Computed values

crystal  symmetry  system  method  remark  E_form [eV]
trigonal HfAuAl  P31m  neutral hafnium monovacancy, 27-atom supercell, referenced to the pure elements  HSE06  doubtful: it includes the strain energy of another functional's geometry  2.82
Rb2CdSnTe4  I-42m  neutral Cd vacancy, 32-atom cell, from the pure elements  r²SCAN+rVV10  -  3.15
monoclinic NbW3S3Se5  Cm  neutral tungsten monovacancy (site 2 of 3), 24-atom supercell, referenced to the pure elements  rMS-RPBEl  doubtful: it includes the strain energy of another functional's geometry  3.57
tetragonal Ba4Sc3O10  I4/mmm  neutral scandium monovacancy (site 2 of 2), 34-atom supercell, referenced to the pure elements  HSE06  doubtful: it includes the strain energy of another functional's geometry  16.81
hexagonal Zr5In3  P63/mcm  neutral oxygen in an interstitial position, In-rich case, periodic cell with 32 atoms  HSE06  doubtful: it includes the strain energy of another functional's geometry  -5.52
In4Ga2P3As3  P-4m2  neutral As-on-In antisite (site 1 of 2), 24-atom cell, from the pure elements  vdW-DF-C09  doubtful: it includes the strain energy of another functional's geometry  1.70
tetragonal AgIn2Sn2  I4mm  neutral indium monovacancy (next to 4 Ag, 4 In and 4 Sn), 25-atom supercell, referenced to the pure elements  r²SCAN  -  0.19
tetragonal TiFePt2  P4/mmm  neutral platinum monovacancy, 32-atom supercell, referenced to the pure elements  PET-OMat-S (machine-learned potential)  -  2.69
tetragonal Mg2Pd  I41/amd  neutral magnesium monovacancy (6-fold site), Mg-rich case, periodic cell with 48 atoms  r²SCAN  -  1.69
rhombohedral InGa3N2Sb2  R3m  neutral antimony-on-indium antisite defect, 32-atom supercell, referenced to the pure elements  PET-OMat-S (machine-learned potential)  -  1.58
monoclinic AgPd2AuO4  P2/m  neutral silver-on-palladium antisite defect (6-fold site), 24-atom supercell, referenced to the pure elements  PBEsol  -  1.42
hexagonal BaPd3Ga2  P6/mmm  neutral gallium monovacancy, 36-atom supercell, referenced to the pure elements  rev-vdW-DF2  doubtful: it includes the strain energy of another functional's geometry  1.64
triclinic Na2B2Se7  P-1  neutral boron monovacancy, 44-atom supercell, referenced to the pure elements  r²SCAN  -  2.22
cubic HfZrMoRh  F-43m  neutral zirconium monovacancy, 32-atom supercell, referenced to the pure elements  HSE06  doubtful: it includes the strain energy of another functional's geometry  5.47
trigonal RbPbSbCl6  P312  neutral hydrogen in an interstitial position, 27-atom supercell, referenced to the pure elements  r²SCAN  -  1.10
tetragonal LaAg2Al2  P4/nmm  neutral aluminum monovacancy (5-fold site), 40-atom supercell, referenced to the pure elements  vdW-DF  doubtful: it includes the strain energy of another functional's geometry  1.07
hexagonal MgRu6As4  P-6m2  neutral magnesium-on-arsenic antisite defect (6-fold site), 33-atom supercell, referenced to the pure elements  PBEsol  -  2.76
Cd8S3Se5  P3m1  neutral Se vacancy (site 1 of 5), 48-atom cell, from the pure elements  HSE06  -  3.16
tetragonal Rb2SeF4Br2  I4/mmm  neutral selenium monovacancy, 36-atom supercell, referenced to the pure elements  HSE06  doubtful  3.51
monoclinic Ga6PAs2Sb3  Cm  neutral phosphorus-on-gallium antisite defect (next to 2 As and 2 Sb), 36-atom supercell, referenced to the pure elements  GAM  doubtful: it includes the strain energy of another functional's geometry  2.09
tetragonal FeCoGa  I4mm  neutral iron-on-cobalt antisite defect, 27-atom supercell, referenced to the pure elements  PET-OMat-S (machine-learned potential)  -  0.10
Sc5GaN6  Pmmm  neutral Sc vacancy (site 1 of 3), 48-atom cell, from the pure elements  PET-OMat-S (machine-learned potential)  -  8.55
hexagonal Sr2NiCuSb2  P-6m2  neutral nickel monovacancy, 24-atom supercell, referenced to the pure elements  LDA  doubtful: it includes the strain energy of another functional's geometry  0.06
tetragonal HfPd14Al  P4/mmm  neutral palladium monovacancy (site 3 of 5), 32-atom supercell, referenced to the pure elements  r²SCAN+SOC  -  1.57